Calculations on Mo((CH3)3CN)2(N(CH3)2)2 adsorbed on Si-terminated tetragonal MoSi2(112) precovered with 4.8 Cl per nm² (1.65 nm² cell) with rev-vdW-DF2 (remark: the surface itself rearranges; the layer rearranges into a higher form than its reference, and a lower one may exist) yield a net Bader charge of the adsorbate of -0.29 e, a work function shift upon adsorption of -2.01 eV and a maximum harmonic vibrational wavenumber of the adsorbate of 3078 cm⁻¹. Calculations on CO adsorbed on AlN(0001), with three F for every four top Al atoms (coverage 1.00 per nm², intact) with r2SCAN+rVV10 (remark: the slab has an unscreened polarization field; a bond of the surface opens) yield a net Bader charge of the adsorbate of -0.01 e and a vacuum-level change caused by the adsorbate of 0.29 eV. Calculations on SiMe3(NHSiMe3) adsorbed on bare GaN(10-10) (coverage 0.55 per nm², intact) with r2SCAN+rVV10 (remark: at best metastable, as a reacted form is lower in r2SCAN+rVV10) yield a net Bader charge of the adsorbate of 0.12 e and a vacuum-level change caused by the adsorbate of -0.96 eV. With r2SCAN+rVV10, we obtain for C2H6 on hydroxyl-covered β-Ga2O3(010), terminal OH density 5.8 nm⁻², bridging OH density 5.8 nm⁻² (molecular adsorption, coverage 0.73 nm⁻²) a net Bader charge of the adsorbate of 0.00 e and a vacuum-level change caused by the adsorbate of -0.04 eV.